La3SbO3 [C2/m] by HSE → net moment 0.00 μB per atom
Fe2Al3 [I4/mmm, No. 139] by r²SCAN → net moment 0.00 μB per atom
ScNi4Sn [F-43m, No. 216] by r²SCAN → net moment 0.00 μB per atom
Sc3IrZn2 [P-3m1, No. 164] by r²SCAN → net moment 0.00 μB per atom
CsTlCaO3 [Cmcm, No. 63] by r2SCAN0 → net moment 0.00 μB per atom
TiVO4 [Amm2, No. 38] by r2SCAN+U → net moment 0.17 μB per atom
BaHf(BO3)2 [R-3c] by PBE0 → net moment 0.00 μB per atom
TaRhSi [Pnma] by r²SCAN → net moment 0.00 μB per atom
chalcopyrite magnesium silicon phosphide [I-42d, No. 122] by r²SCAN → net moment 0.00 μB per atom
Rh3P2 [P-4m2] by LDA → net moment 0.00 μB per atom
Ca2Zr3O8 [C2/m] by HSE → net moment 0.00 μB per atom
HgCdSeS [R3m, No. 160] by r2SCAN+rVV10 → net moment 0.00 μB per atom
Hf3GeO8 [I-42m, No. 121] by r2SCAN+rVV10 → net moment 0.00 μB per atom
Mg2SnSe4 [Pnma] by r2SCAN+rVV10 → net moment 0.00 μB per atom
Ca2Ti3O8 [C2/m, No. 12] by r2SCAN+rVV10 → net moment 0.00 μB per atom
Zn5Se4S [I-4, No. 82] by r²SCAN → net moment 0.00 μB per atom
Ag2Ga2Se3S [C2, No. 5] by r²SCAN → net moment 0.00 μB per atom
B32 NaIn by r²SCAN → net moment 0.00 μB per atom
Ge2Te3 [C2/m] by r²SCAN → net moment 0.00 μB per atom
Ba3AsP2 [P-62m] by r2SCAN+rVV10 → net moment 0.00 μB per atom
BiNbO4 [P-1] by r²SCAN → net moment 0.00 μB per atom
Ba2Ga3Sn [Pmm2, No. 25] by r²SCAN → net moment 0.00 μB per atom
KNaMg2Si4O10F2 [C2/m] by r²SCAN → net moment 0.00 μB per atom
Pr7Pt3 [P63mc, No. 186] by r²SCAN (remark: 4f moments left out) → net moment 0.00 μB per atom